Within PET-MAD-S 1.6 (machine-learned potential), Al$_{8}$As$_{3}$PSb$_{4}$ (I$\bar{4}$m2) is found to have an incompressibility of 59 GPa.
Within SevenNet-0 (machine-learned potential), Sc$_{5}$InO$_{9}$ (Cm) is found to have an incompressibility of 132 GPa.
Within SevenNet-l3i5+D3(BJ) (machine-learned potential), Hf$_{2}$PS$_{2}$Cl (Pm) is found to have an incompressibility of 37 GPa.
Within Stillinger-Weber (force field), Cd$_{6}$Te$_{2}$S$_{3}$Se (Cm) is found to have an incompressibility of 52 GPa.
Within SevenNet-0 (machine-learned potential), zircon-type HfSiO$_{4}$ is found to have an incompressibility of 212 GPa.
Within DFT-PBEsol, Cd2TiSnO6 (R3) is found to have an incompressibility of 153 GPa.
Ca$_{3}$AgAu$_{2}$PSb$_{2}$ (Pm) was studied in PET-OMat-S (machine-learned potential), where its incompressibility equals 56 GPa.
Within DFT-PBEsol, ordered InAs$_{0.25}$P$_{0.75}$ (P$\bar{4}$3m) is found to have an incompressibility of 64 GPa.
In$_{2}$AlN$_{3}$ (Cm) was studied in PET-OMat-S (machine-learned potential), where its incompressibility equals 139 GPa.
NiZnAs2Te2 (Pmn21) was studied in PET-OMat-S (machine-learned potential) (remark: doubtful: it relaxed to a cell whose proportions differ from the given one's by over 8%), where its incompressibility equals 48 GPa.
Cd4Te2SeS (P-42m) was studied in Stillinger-Weber (force field), where its incompressibility equals 48 GPa.
ordered Cs$_{0.25}$K$_{0.75}$F (Pm$\bar{3}$m) was studied in DFT-PBEsol, where its incompressibility equals 30 GPa.
MgZn$_{5}$O$_{6}$ (P31m) was studied in MACE-MPA-0 (machine-learned potential), where its incompressibility equals 129 GPa.
Within SevenNet-l3i5 (machine-learned potential), ZnCdRh$_{4}$O$_{8}$ (F$\bar{4}$3m) is found to have an incompressibility of 163 GPa.
PbZnS$_{2}$ (R3m) was studied in PET-MAD-S 1.6 (machine-learned potential), where its incompressibility equals 44 GPa.
IrPt3Ge2Si2 (Pm) was studied in PET-MAD-S 1.6 (machine-learned potential), where its incompressibility equals 146 GPa.
cubic CsNbO$_{3}$ was studied in DFT (LDA), where its incompressibility equals 197 GPa.
Ta$_{2}$MoCo$_{9}$ (R3m) was studied in SevenNet-l3i5 (machine-learned potential), where its incompressibility equals 241 GPa.
Within DFT-PBEsol, Sc$_{3}$In$_{3}$Ga$_{2}$BAl$_{3}$N$_{12}$ (P3) is found to have an incompressibility of 168 GPa.
NaGeNO (Pca21) was studied in MACE-MPA-0+D3(BJ) (machine-learned potential), where its incompressibility equals 94 GPa.
SrCaSi4 (P2/c) was studied in PET-OMAD-S (machine-learned potential), where its incompressibility equals 59 GPa.
AuGaGeTe$_{2}$Se$_{2}$ (C2) was studied in MACE-MPA-0 (machine-learned potential), where its incompressibility equals 29 GPa.
Within PET-OMat-S (machine-learned potential), Co$_{2}$RhIr (Pmm2) is found to have an incompressibility of 160 GPa.
Within DFT (LDA), Cd$_{2}$HgSeTe$_{2}$ (P3m1) is found to have an incompressibility of 48 GPa.
Cd$_{3}$ZnSeSTe$_{2}$ (Cm) was studied in Stillinger-Weber (force field), where its incompressibility equals 54 GPa.
Mg$_{2}$SnSiN$_{4}$ (I$\bar{4}$) was studied in DFT-PBE, where its incompressibility equals 144 GPa.
WMo2CrN4 (P-3m1) was studied in DFT (LDA), where its incompressibility equals 406 GPa.
Fe$_{2}$CoNi$_{3}$O$_{8}$ (R$\bar{3}$m) was studied in PET-OMat-S (machine-learned potential), where its incompressibility equals 166 GPa.
ordered W$_{0.75}$Mo$_{0.25}$Si$_{2}$ (Cmmm) was studied in DFT-PBEsol, where its incompressibility equals 230 GPa.
Within MACE-MPA-0 (machine-learned potential), InGa$_{2}$Bi$_{3}$ (P3m1) is found to have an incompressibility of 37 GPa.
Ca$_{2}$TiRuO$_{6}$ (P4/mmm) was studied in SevenNet-l3i5 (machine-learned potential), where its incompressibility equals 177 GPa.
Ga$_{3}$Al$_{3}$P$_{2}$As$_{4}$ (Cm) was studied in DFT-PBE, where its incompressibility equals 69 GPa.